MgScNO in Pbcm, #57 by PBEsol (remark: doubtful) → hole mass (harmonic mean over directions) 0.482 m_e
Ca<sub>2</sub>PtO<sub>4</sub> in Cmmm, #65, at 3 GPa by HSE06 → longest distance from Pt to its first shell of neighbours 2.045 Å, change in volume -2.652 %